Calculated properties

SiO₂ layer on the 4H-SiC(11̄00) surface, Si atom (bonded to 4 O at 1.61 to 1.66 Å; 3.1 Å from the defect's centre; 2.0 Å into the amorphous SiO2 from the interface) at a Si dangling bond (backed by three C) (charge -1; 0.2 Å into the 4H-SiC from the interface) in a stack by HSE06 (remark: one small model of the interface) => ground-state intrinsic atomic orbital (IAO) charge on the silicon atom 1.73 e
SiO2 on Si(001) under 1.5% biaxial tension, Si atom (bonded to 2 O at 1.62 to 1.66 Å and 2 Si at 2.37 to 2.42 Å; 3.8 Å from the defect's centre; 2.1 Å into the Si from the interface) at a Si vacancy (charge -1; spin moment 1 μB; 2.1 Å into the Si from the interface) in a stack by HSE06 (remark: one small model of the interface; atoms move off their sites) => ground-state intrinsic atomic orbital (IAO) charge on the silicon atom 1.07 e
SiO₂/Si₀.₅Ge₀.₅(001) system with the in-plane lattice parameter fixed to that of Si, Si atom (bonded to 1 H at 1.46 Å and 3 O at 1.63 to 1.65 Å; bonded to the added H; 2.0 Å into the amorphous SiO2 from the interface) at interstitial H (charge -1; 2.0 Å into the amorphous SiO2 from the interface) in a stack by HSE06 (remark: one small model of the interface; the alloy is an ordered stand-in) => ground-state intrinsic atomic orbital (IAO) charge on the silicon atom 1.54 e
Al₂O₃ on (001)-oriented Si, Si atom (bonded to 1 O at 1.66 Å and 2 Si at 2.33 to 2.34 Å; 0.0 Å from the defect's centre; 0.6 Å into the Si from the interface) at a Si dangling bond (backed by two Si and one O) (charge 0; spin moment 1 μB; 0.6 Å into the Si from the interface) in a stack by HSE06 (remark: one small model of the interface) => ground-state intrinsic atomic orbital (IAO) charge on the silicon atom 0.54 e
Si₄O₅N₂ on (001)-oriented Si, Si atom (bonded to 4 Si at 2.36 to 2.39 Å; 2.7 Å from the defect's centre; 4.8 Å into the Si from the interface) at interstitial H (charge -1; 7.4 Å into the Si from the interface) in a stack by HSE06 (remark: one small model of the interface) => ground-state intrinsic atomic orbital (IAO) charge on the silicon atom -0.03 e
HfO₂/SiO₂ on a (001)-oriented silicon substrate, Si atom (bonded to 3 O at 1.61 to 1.62 Å and 1 Si at 2.31 Å; bonded to the added O; 0.2 Å into the Si from the Si/SiO2 interface at the channel's upper face) at interstitial O (charge 0; 0.8 Å into the Si from the Si/SiO2 interface at the channel's upper face) in a stack by HSE06 (remark: one small model of the interface) => ground-state intrinsic atomic orbital (IAO) charge on the silicon atom 1.46 e
SiO2 on Si3N4, Si atom (bonded to 1 O at 1.62 Å and 3 N at 1.75 to 1.77 Å; 3.6 Å from the defect's centre; 1.6 Å into the amorphous Si3N4 from the interface) at an N vacancy with added Cl (charge 0; 1.9 Å into the amorphous SiO2 from the interface) in a stack by HSE06 (remark: one small model of the interface; atoms move off their sites) => ground-state intrinsic atomic orbital (IAO) charge on the silicon atom 1.55 e
orthorhombic Hf0.5Zr0.5O2(100) on amorphous SiO2, Si atom (bonded to 4 O at 1.57 to 1.68 Å; 2.8 Å from the defect's centre; 1.0 Å into the amorphous SiO2 from the interface) at an O vacancy with added F (charge +1; 0.4 Å into the orthorhombic Hf0.5Zr0.5O2 from the interface) in a stack by HSE06 (remark: one small model of the interface; the alloy is an ordered stand-in) => ground-state intrinsic atomic orbital (IAO) charge on the silicon atom 1.77 e